Computed values

Within LAK on r2SCAN geometries, an O atom (bonded to 1 In, 1 Ga and 1 Zn; 3.72 Å from the defect) at interstitial H (charge +1; as a hydroxyl; nearest metals Ga at 2.4 Å, Ga at 2.6 Å, In at 2.7 Å, In at 2.8 Å and In at 2.8 Å) in amorphous InGaZnO4 (remark: such values missed their lab check; a learned potential made the glass) is found to have a quadrupole coupling C_Q of ¹⁷O of 4.29 MHz.